DFT results

compound & symmetry & theory & average bond length from S to its 6 closest atoms [Å] \\
\hline
Yb2SO & P4/mmm & PBE & 2.625 \\
Mg3ZnS3O & Amm2 & PBEsol & 2.598 \\
AlGa2Li3S3O3 & P1 & PBEsol & 2.583 \\